{"formula": "AuSbYb(10-10)", "sg": "P63mc", "case": "8.1 Å film", "xc": "SCAN+rVV10", "remark": "4f levels left out", "ionization energy [eV]": 4.47}
{"formula": "Sr2Pt3Sn", "sg": "R-3m", "case": "Ba substituting for Sr, 1 in 8", "xc": "HSE03", "density of states within about 0.4 eV of the Fermi level [states/eV per atom]": 0.388}
{"formula": "Al2SiTe", "sg": "I-42d", "xc": "DFT (PBEsol)", "remark": "doubtful", "electron effective mass [electron masses]": 0.33}
{"formula": "tungsten disulfide", "sg": "Pmn21", "xc": "MS-PBEl", "remark": "doubtful: it includes the strain energy of another functional's geometry", "formation energy [eV per atom]": -0.51, "measured": "WS2 (hexagonal, P63/mmc): formation enthalpy = -259.4 kJ/mol, or -0.8962 eV/atom (298 K)"}
{"formula": "A15 trimolybdenum silicide", "sg": "Pm-3n", "case": "silicon-site lead, 1 in 8", "xc": "r2SCAN meta-GGA", "remark": "doubtful", "substitution energy [eV]": 3.32}
{"formula": "Ru3Co", "sg": "P63/mmc", "case": "(0001) surface, 8.3 Å film", "xc": "r2SCAN meta-GGA", "density of states within about 0.2 eV of the Fermi level [states/eV per atom]": 1.126}
{"formula": "CuMg6Pd2", "sg": "P-3m1", "case": "copper-site gold, 1 in 4", "xc": "r2SCAN+rVV10", "substitution energy [eV]": -1.14}
{"formula": "SiTe", "sg": "C2", "case": "sheet, 2 layers", "xc": "HSEsol", "calculated band gap [eV]": 0.94, "measured": "bulk SiTe (amorphous): optical gap = 1.24 eV (mobility edge to mobility edge transition, pump-probe reflectivity)"}